We ran DFT-r2SCAN on CdAuSeCl in C2/m and found that its electronic contribution to the dielectric constant is 6.17.
When Na3YCl6 in R-3 is calculated with DFT-r2SCAN, the electronic contribution to the dielectric constant is 2.54.
We ran DFT-r2SCAN on Li2ZrF6 in P-31m and found that its electronic contribution to the dielectric constant is 2.27, its lowest optical phonon frequency is 165 cm^-1, its maximum phonon frequency ω_max at Γ (with NAC) is 634 cm^-1 and its dielectric factor 1/ε∞ − 1/ε0 in the Fröhlich coupling is 0.331.
We ran DFT-r2SCAN on MgBe2N2 in P-3m1 and found that its electronic contribution to the dielectric constant is 4.37, its lowest optical phonon frequency is 329 cm^-1, its maximum phonon frequency ω_max at Γ (with NAC) is 980 cm^-1 and its dielectric factor 1/ε∞ − 1/ε0 in the Fröhlich coupling is 0.142.
We ran DFT-r2SCAN on LiCd2BrCl4 in R3m and found that its electronic contribution to the dielectric constant is 3.15.
When Ca4SmO(BO3)3 in Cm is calculated with DFT-r2SCAN, the electronic contribution to the dielectric constant is 3.04, the frequency of the softest optical mode at the Brillouin-zone center is 26 cm^-1, the maximum phonon frequency ω_max at Γ (with NAC) is 1359 cm^-1 and the mean infrared-active phonon frequency is 181 cm^-1.
When KBS2 in R-3c is calculated with DFT-r2SCAN, the electronic contribution to the dielectric constant is 3.45.
When RbTi2N3 in P-3m1 is calculated with DFT-PBEsol, the electronic contribution to the dielectric constant is 11.14, the frequency of the softest optical mode at the Brillouin-zone center is 84 cm^-1, the maximum phonon frequency ω_max at Γ (with NAC) is 659 cm^-1 and the mean infrared-active phonon frequency is 183 cm^-1.
We ran DFT-r2SCAN on Cs4ZnGe3Cl12 in R3m and found that its electronic contribution to the dielectric constant is 3.79.
When KSbTe2 in C2/c is calculated with DFT-r2SCAN, the electronic contribution to the dielectric constant is 7.90.
When ordered OsGe0.25Si0.75 in R3 is calculated with DFT-r2SCAN, the electronic contribution to the dielectric constant is 21.76, the frequency of the softest optical mode at the Brillouin-zone center is 124 cm^-1 and the maximum phonon frequency ω_max at Γ (with NAC) is 499 cm^-1.
When CaAl2O4 in P21 is calculated with DFT-r2SCAN, the electronic contribution to the dielectric constant is 2.77, the lowest optical phonon frequency is 90 cm^-1, the maximum phonon frequency ω_max at Γ (with NAC) is 941 cm^-1 and the dielectric factor 1/ε∞ − 1/ε0 in the Fröhlich coupling is 0.246.